First-principles data

Q: What does hybrid DFT (HSE06) give for Fe2CoMn3 (space group No. 10) ((010) in-plane biaxial strain of -1.5%)?
A: The average DOS within approximately ±0.4 eV of the Fermi level is 0.313 states/eV per atom and the max. atomic spin moment ms is 3.448 Bohr magnetons.

Q: What does DFT (PBEsol) give for Co6Pd5Ni (space group No. 71) (remark: doubtful: it relaxed to a cell whose proportions differ from the given one's by over 8%)?
A: The cell volume per atom is 12.3 A^3/atom.